{"formula": "Ti6MoIr5", "sg": "Cmmm", "xc": "DFT-r2SCAN", "heat of formation [eV per atom]": -0.87}
{"formula": "RbTbSnBr6", "sg": "P312", "xc": "r2SCAN+rVV10", "heat of formation [eV per atom]": -1.66}
{"formula": "Na2BaMnI6", "sg": "R3", "xc": "r2SCAN+U+rVV10", "heat of formation [eV per atom]": -1.40}
{"formula": "LaY2In", "sg": "Imm2", "xc": "DFT-r2SCAN", "heat of formation [eV per atom]": -0.30}
{"formula": "SrAg2Al5", "sg": "Immm", "xc": "DFT-r2SCAN", "heat of formation [eV per atom]": -0.21}
{"formula": "CsCrPuO6", "sg": "Imma", "xc": "DFT-r2SCAN", "heat of formation [eV per atom]": -2.27}
{"formula": "Fr5CuO2Te", "sg": "P4/mmm", "xc": "r2SCAN+rVV10", "heat of formation [eV per atom]": -1.15}
{"formula": "C10H10N2O3", "sg": "P2_1", "xc": "r2SCAN+rVV10", "heat of formation [eV per atom]": -0.31}
{"formula": "C8H12N2O6", "sg": "P2_1", "xc": "r2SCAN+rVV10", "heat of formation [eV per atom]": -0.53}
{"formula": "YAg4Ga2", "sg": "Cmmm", "xc": "DFT-r2SCAN", "heat of formation [eV per atom]": -0.27}
{"formula": "LaBi2", "sg": "Cmmm", "xc": "r2SCAN+rVV10", "heat of formation [eV per atom]": -0.86}
{"formula": "PaSnN", "sg": "P4/nmm", "xc": "DFT-r2SCAN", "heat of formation [eV per atom]": -1.25}
{"formula": "ZrCrB4", "sg": "Cmmm", "xc": "DFT-r2SCAN", "heat of formation [eV per atom]": -0.72}
{"formula": "Ba5P5I3", "sg": "C2/m", "xc": "r2SCAN+rVV10", "heat of formation [eV per atom]": -1.51}
{"formula": "K3Y3RhO8", "sg": "R-3m", "xc": "DFT-r2SCAN", "heat of formation [eV per atom]": -2.56}
{"formula": "TlPuCl5", "sg": "C2/c", "xc": "r2SCAN+rVV10", "heat of formation [eV per atom]": -1.85}
{"formula": "Cs3RbMn2I8", "sg": "P-3m1", "xc": "r2SCAN+U+rVV10", "heat of formation [eV per atom]": -1.32}
{"formula": "Y7PdSe5", "sg": "Cmcm", "xc": "r2SCAN+rVV10", "heat of formation [eV per atom]": -1.72}
{"formula": "CaHfZnSb3", "sg": "P2_1/m", "xc": "r2SCAN+rVV10", "heat of formation [eV per atom]": -0.58}
{"formula": "AgNi2Te3", "sg": "P-3m1", "xc": "DFT-r2SCAN", "heat of formation [eV per atom]": -0.12}
{"formula": "MnPt3", "sg": "I4/mmm", "xc": "DFT-r2SCAN", "heat of formation [eV per atom]": -0.44}
{"formula": "Cs3HSe2O8", "sg": "C2/c", "xc": "DFT-r2SCAN", "heat of formation [eV per atom]": -1.39}
{"formula": "Na2ZnGeSe4", "sg": "I-4", "xc": "r2SCAN+rVV10", "heat of formation [eV per atom]": -0.85}
{"formula": "Li6VO5Cl", "sg": "F-43m", "xc": "DFT-r2SCAN", "heat of formation [eV per atom]": -2.32}